PbCsCl₂I in Pmmm / DFT (PBE) / formation energy: -1.38 eV/atom
CdGeS2 in I4/mcm / DFT-LDA / density of states at the Fermi level: 0.352 states/eV per atom
Ni₂PtZrSi₄ in Pm / r2SCAN meta-GGA / density of states within about 0.2 eV of the Fermi level: 0.372 states/eV per atom
FeNiBr4, sheet / WC / net magnetic moment: 0.64 μB/atom
ordered LiTa₀.₅Nb₀.₅O₃ in R3, -0.75% strain applied along the [0001] axis / PET-MAD-S 1.6 (machine-learned potential) / energy relative to the unstrained cell: 0.393 meV/atom / uniaxial stress, positive in tension: -1.565 GPa
ordered W₀.₅Mo₀.₅N in Pmma / r2SCAN meta-GGA / volume: 10.1 Å³/atom
GeCO₄ in C2 / HSE06 hybrid DFT / computed band gap: 4.52 eV
VTa₃O₁₀ in Pm, ε_biax = +1.5% in the (001) plane / r2SCAN meta-GGA / volume: 13.6 Å³/atom
Ge9Si in R3m, -1.5% biaxial strain in the (10-10) plane / DFT (PBE) / strain normal to the (10-10) plane: 0.690 %
SiGe in R-3m, +1.5% uniaxial strain along [0001] / DFT-LDA (remark: doubtful: the gap is so narrow that the bands may be inverted) / mean electron effective mass: 0.18 m_e
ordered HfSn₀.₅Si₀.₅O₄ in Pm / DFT (PBEsol) / formation energy: -2.87 eV/atom
chalcopyrite BeSnAs2 in I-42d, +0.5% uniaxial strain along [110] / PET-OMAD-S+D3(BJ) (machine-learned potential) / volume: 21.2 Å³/atom
Ta6AgAl in Pm-3, +0.75% biaxial strain in the (001) plane / PET-OMat-S (machine-learned potential) / energy relative to the unstrained cell: 2.188 meV/atom / mean in-plane stress, positive in tension: 2.599 GPa
NiO, 2D slab, +1.5% in-plane biaxial strain / DFT (PBE) / net magnetic moment: 0.55 μB/atom
YAlO3 in I4/mcm / vdW-DF-cx (remark: doubtful) / hole mass (harmonic mean over directions): 0.970 m_e
Sr₂RbAsBr₂ in P-6m2 / DFT (PBEsol) / density: 4.004 g/cm³ / mean distance to the nearest neighbour: 3.210 Å / lattice constant a: 4.420 Å / lattice constant c: 12.14 Å / mean distance from the Sr site to its 7 nearest neighbours: 3.232 Å